r²SCAN predicts that a (010) slab of Y4CuIn [#11] (10.4 Å thick film) has a surface energy of 1.19 J/m2. HSE gives a (110) slab of TiMo3 [#225] (4.4 Å thick film) (remark: doubtful: it includes the strain energy of another functional's geometry) a surface energy of 2.83 J/m2. HISS predicts that a (0001) slab of La2Pd6P [#166] (17.0 Å thick film) (remark: doubtful: it includes the strain energy of another functional's geometry) has a surface energy of 0.92 J/m2. r²SCAN predicts that a (100) slab of YFe4As2 [#136] (10.7 Å thick film) (remark: doubtful) has a surface energy of 1.54 J/m2. HISS gives the (100) surface of Na3CoO2 [P42/mnm] (9.3 Å film) (remark: doubtful: it includes the strain energy of another functional's geometry) a surface energy of 0.55 J/m2. HSE predicts that a (001) slab of CuPtSb [#64] (9.7 Å thick film) (remark: doubtful: it includes the strain energy of another functional's geometry) has a surface energy of 1.23 J/m2. SCAN gives a (10-10) slab of scandium(III) telluride [#148] (8.1 Å thick film) (remark: doubtful: it includes the strain energy of another functional's geometry) a surface energy of 0.56 J/m2. MS0 gives a (010) slab of BaAu2SnS4 [#23] (3.8 Å thick film) (remark: doubtful: it includes the strain energy of another functional's geometry) a surface energy of 0.15 J/m2. GGA-PBEsol gives the (110) surface of NbWMo2 [F-43m] (4.5 Å film) a surface energy of 3.04 J/m2. HISS gives the (100) surface of K2PtSb2 [Cmcm] (13.8 Å film) (remark: doubtful: it includes the strain energy of another functional's geometry) a surface energy of 0.16 J/m2. HISS predicts that a (11-20) slab of TlCrVI6 [#149] (7.1 Å thick film) (remark: doubtful: it includes the strain energy of another functional's geometry) has a surface energy of 0.17 J/m2. r²SCAN+SOC predicts that a (110) slab of LaScPd2 [#123] (7.2 Å thick film) has a surface energy of 0.93 J/m2.